Calculated properties

PbTiO4 in Pca2_1, no. 29 | r2SCAN+rVV10 | magnetization M: 0.00 μB per atom
Ba2Sb2O7 in Imma | HSE06 | theoretical bandgap: 2.86 eV
Rb2UBr6 in P21/c | HSEsol (remark: the magnetic order is undecided) | largest atomic magnetic moment: 1.92 μB | Js: 0.07 T
ThAl3 in P63/mmc, (10-11) surface | r2SCAN | surface energy: 1.32 J/m²
ordered CoGe0.25Si1.75 in P-43m, no. 215 | r2SCAN | mean atomic volume: 12.7 Å^3/atom
Ag12Cd6Sn4TaMoTe12Se12 in C2, no. 5 | HSE06 | theoretical bandgap: 0.34 eV
Be2Sn2AsP3 in C2, no. 5 | DD-r2SCANH with spin-orbit coupling | theoretical bandgap: 1.49 eV
Ce2Y2FeCo3Si4 in Cmm2 | r2SCAN | mean atomic volume: 18.2 Å^3/atom